DFT results

[r2SCAN+rVV10] pristine MgO(100) surface, ligand transfer O* + CCl4 → O-CCl3* + Cl*, which hands Cl to a top Mg atom (originally bonded to 5 O), periodic surface cell, 1.41 nm² in area (remark: the ligand ends on another atom): Cl-Mg distance in the product between the atoms that were meant to bond = 3.81 Å, equilibrium length of the newly formed C-O bond in the optimized product structure = 1.32 Å
[r2SCAN+rVV10] MgF2(110), ligand transfer F* + HCl → Cl* + HF, which hands Cl to a top Mg atom (originally bonded to 5 F), 1.58 nm² cell (remark: the ligand ends on another atom): Cl-Mg distance in the product between the atoms that were meant to bond = 3.78 Å